In the lab, Mg (P63/mmc) shows a highest zone-centre phonon of 7.23 THz, or 241 cm⁻¹ (hcp, 290 K, Γ3+ mode, from force-constant fit to measured phonon data). At the r²SCAN+D3 level, hcp Mg [P63/mmc] (remark: without LO-TO splitting) shows a highest Γ-point phonon frequency of 275 cm-1.